Calculated properties

With TASK, we obtain for an O vacancy near the interface of orthorhombic HfO2(100) on amorphous SiO2 (3.3 Å into the amorphous SiO2 from interface 2, at a site bonded to 2 Si) (remark: one site in one model; the same calculation in HSE06 missed its lab check) an effective correlation energy U (negative for negative-U behavior), charge state +1 of -1.08 eV.
Calculations on O-vacancy defect near the interface between HfO2 and GaAs(110) (located 5.4 Å into the amorphous HfO2 film from interface 1, the upper (110) GaAs surface, bonded to 3 Hf atoms) with hybrid DFT (HSE06) (remark: one site in one model; not converged with the cell's size; a lower structure may be missing; this method missed its lab check) yield an effective correlation energy U (negative for negative-U behavior), charge state +1 of -0.07 eV.
With HISS, we obtain for nitrogen on the oxygen site near the interface of SiO2 on polar-face GaN (a-SiO2/GaN(000-1) N-face, interface 2, 2.6 Å into the a-SiO2, site bonded to 2 Si) (remark: one site in one model; includes a wider rearrangement of the stack; not converged with the cell's size; the same calculation in HSE06 missed its lab check) an effective correlation energy U (negative for negative-U behavior), charge state +2 of 0.56 eV and an effective correlation energy U (negative for negative-U behavior), charge state +1 of 0.36 eV.
Calculations on V_In near the HfO2/In-terminated InAs(001) interface (6.7 Å into the InAs from interface 2, the lower cation-terminated (001) face of InAs against HfO2, at a site bonded to 4 As) with TASK (remark: one site in one model; the defect moves or rebonds away from this site; the same calculation in HSE06 missed its lab check) yield an effective correlation energy U (negative for negative-U behavior), charge state +2 of -0.90 eV and an effective correlation energy U (negative for negative-U behavior), charge state +1 of 1.36 eV.